Q: What does r2SCAN give for RbLiNpO<sub>3</sub> in Cmcm?
A: The magnetization is 0.36 T.

Q: What does r2SCAN give for Mn<sub>2</sub>NbGa in Fm-3m?
A: The magnetization is 1.08 T and the spin polarization P at the Fermi energy is 4 %.

Q: What does r2SCAN+U give for Sr<sub>2</sub>FeAmO<sub>6</sub> in Fm-3m?
A: The magnetization is 0.77 T.

Task: estimate the r2SCAN+U result for Ba4GdMn3O12 in R-3m.
Answer: magnetization 0.37 T and spin polarization P at the Fermi energy 97 %

Q: What does r2SCAN+rVV10 give for CrRuSb<sub>6</sub> in C2/m?
A: The magnetization is 0.19 T and the spin polarization P at the Fermi energy is -31 %.

Q: What does r2SCAN give for Y<sub>3</sub>PdN in Cmcm?
A: The magnetization is 0.063 T and the spin polarization P at the Fermi energy is 40 %.

Task: estimate the r2SCAN+U result for Ac3NiAl2O9 in P-3m1.
Answer: magnetization 0.066 T and spin polarization P at the Fermi energy 100 %

Task: estimate the r2SCAN+rVV10 result for KSr2PuCl8 in P2/m.
Answer: magnetization 0.15 T

Task: estimate the r2SCAN result for Mn<sub>5</sub>Fe<sub>5</sub>Ga<sub>2</sub> in C2/m.
Answer: magnetization 1.66 T and spin polarization P at the Fermi energy -42 %

Q: What does r2SCAN give for Y<sub>8</sub>Sn<sub>5</sub>P in I-4?
A: The magnetization is 0.025 T and the spin polarization P at the Fermi energy is 54 %.

Q: What does r2SCAN give for Co<sub>2</sub>Ni<sub>9</sub>Ir in P4/mmm?
A: The magnetization is 1.02 T and the spin polarization P at the Fermi energy is -69 %.

Q: What does r2SCAN give for ZrMnAl in Imma?
A: The magnetization is 0.53 T and the spin polarization P at the Fermi energy is -25 %.

Task: estimate the r2SCAN result for Fe<sub>6</sub>RhPt in P4/mmm.
Answer: magnetization 2.16 T and spin polarization P at the Fermi energy -49 %

Q: What does r2SCAN give for Y<sub>2</sub>FeZn in P4/mmm?
A: The magnetization is 0.23 T and the spin polarization P at the Fermi energy is -41 %.

Task: estimate the r2SCAN+rVV10 result for FeZr<sub>6</sub>Cl<sub>15</sub> in Im-3m.
Answer: magnetization 0.022 T

Task: estimate the r2SCAN+U result for Ag<sub>2</sub>Mn<sub>3</sub>O<sub>8</sub> in C2/m.
Answer: magnetization 0.56 T and spin polarization P at the Fermi energy 100 %

Q: What does r2SCAN+rVV10 give for CoAuSb6 in C2/m?
A: The magnetization is 0.037 T and the spin polarization P at the Fermi energy is 12 %.

Q: What does r2SCAN give for Rb2CuCr4O14·2H2O in P-1?
A: The magnetization is 0.031 T.

Task: estimate the r2SCAN result for Ag<sub>4</sub>TeF<sub>10</sub> in I4/m.
Answer: magnetization 0.11 T and spin polarization P at the Fermi energy -100 %

Task: estimate the r2SCAN result for V2CrNi in P4/mmm.
Answer: magnetization 0.38 T and spin polarization P at the Fermi energy 30 %

Q: What does r2SCAN give for Pd<sub>4</sub>Au in Immm?
A: The magnetization is 0.19 T and the spin polarization P at the Fermi energy is -70 %.

Task: estimate the r2SCAN result for Cs2EuP2O7 in C2/c.
Answer: magnetization 0.39 T

Task: estimate the r2SCAN result for Cs<sub>2</sub>PuF<sub>6</sub> in P-3m1.
Answer: magnetization 0.25 T

Task: estimate the r2SCAN result for TiIn2 in P4/mmm.
Answer: magnetization 0.22 T and spin polarization P at the Fermi energy -6 %

Q: What does r2SCAN give for TaMnPd<sub>6</sub> in P4/mmm?
A: The magnetization is 0.45 T and the spin polarization P at the Fermi energy is 18 %.

Q: What does r2SCAN give for FeNi<sub>2</sub>Ir in Pmmn?
A: The magnetization is 1.31 T and the spin polarization P at the Fermi energy is 15 %.

Q: What does r2SCAN give for NiPd<sub>14</sub>Ga in Amm2?
A: The magnetization is 0.22 T and the spin polarization P at the Fermi energy is -58 %.

Task: estimate the r2SCAN result for TiCrMnIr in F-43m.
Answer: magnetization 0.41 T and spin polarization P at the Fermi energy -88 %

Task: estimate the r2SCAN result for LaMnAgGe2 in I-4m2.
Answer: magnetization 0.47 T and spin polarization P at the Fermi energy -41 %

Task: estimate the r2SCAN+rVV10 result for Np<sub>2</sub>BrCl<sub>8</sub> in C2/m.
Answer: magnetization 0.16 T and spin polarization P at the Fermi energy 100 %

Task: estimate the r2SCAN+U+rVV10 result for Rb<sub>2</sub>MnFeBr<sub>6</sub> in C2/m.
Answer: magnetization 0.040 T

Task: estimate the r2SCAN result for K<sub>2</sub>EuIO<sub>6</sub> in Fm-3m.
Answer: magnetization 0.48 T